{"compound": "Cd3Se2S", "space_group": "Immm", "method": "HSE06 with spin-orbit coupling", "minimum direct gap minus fundamental gap from HSE06 with spin-orbit coupling [eV]": 0.00, "E_g(HSE06) − E_g(HSE06+SOC) [eV]": 0.01}
{"compound": "Y3BiO3", "space_group": "C2/m", "method": "HSE06 with spin-orbit coupling", "minimum direct gap minus fundamental gap from HSE06 with spin-orbit coupling [eV]": 0.46, "E_g(HSE06) − E_g(HSE06+SOC) [eV]": 0.01}
{"compound": "ZnIn3As3Se", "space_group": "R3m", "method": "HSE06 with spin-orbit coupling", "minimum direct gap minus fundamental gap from HSE06 with spin-orbit coupling [eV]": 0.00, "E_g(HSE06) − E_g(HSE06+SOC) [eV]": 0.11}
{"compound": "beta-HgS", "space_group": "F-43m", "method": "HSE06 with spin-orbit coupling", "minimum direct gap minus fundamental gap from HSE06 with spin-orbit coupling [eV]": 0.00, "E_g(HSE06) − E_g(HSE06+SOC) [eV]": 0.05}
{"compound": "Cd3BeTe4", "space_group": "I-42m", "method": "HSE06 with spin-orbit coupling", "minimum direct gap minus fundamental gap from HSE06 with spin-orbit coupling [eV]": 0.00, "E_g(HSE06) − E_g(HSE06+SOC) [eV]": 0.30}
{"compound": "Ga3Al5Sb8", "space_group": "P-4", "method": "HSE06 with spin-orbit coupling", "minimum direct gap minus fundamental gap from HSE06 with spin-orbit coupling [eV]": 0.12, "E_g(HSE06) − E_g(HSE06+SOC) [eV]": 0.22}
{"compound": "AgCu4I5", "space_group": "I-4", "method": "HSE06 with spin-orbit coupling", "minimum direct gap minus fundamental gap from HSE06 with spin-orbit coupling [eV]": 0.00, "E_g(HSE06) − E_g(HSE06+SOC) [eV]": 0.23}
{"compound": "CsSnSe2S", "space_group": "P-1", "method": "HSE06 with spin-orbit coupling", "minimum direct gap minus fundamental gap from HSE06 with spin-orbit coupling [eV]": 0.33, "E_g(HSE06) − E_g(HSE06+SOC) [eV]": 0.01}
{"compound": "B4AsP3", "space_group": "Pmn21", "method": "HSE06 with spin-orbit coupling", "minimum direct gap minus fundamental gap from HSE06 with spin-orbit coupling [eV]": 0.16, "E_g(HSE06) − E_g(HSE06+SOC) [eV]": 0.02}
{"compound": "LiBiSe2", "space_group": "R-3m", "method": "HSE06 with spin-orbit coupling", "minimum direct gap minus fundamental gap from HSE06 with spin-orbit coupling [eV]": 0.00, "E_g(HSE06) − E_g(HSE06+SOC) [eV]": 0.78}
{"compound": "stannite Ag2CdGeSe4", "method": "HSE06 with spin-orbit coupling", "minimum direct gap minus fundamental gap from HSE06 with spin-orbit coupling [eV]": 0.00, "E_g(HSE06) − E_g(HSE06+SOC) [eV]": 0.09}
{"compound": "NiAs-type MgSe", "method": "HSE06 with spin-orbit coupling", "minimum direct gap minus fundamental gap from HSE06 with spin-orbit coupling [eV]": 0.09, "E_g(HSE06) − E_g(HSE06+SOC) [eV]": 0.15}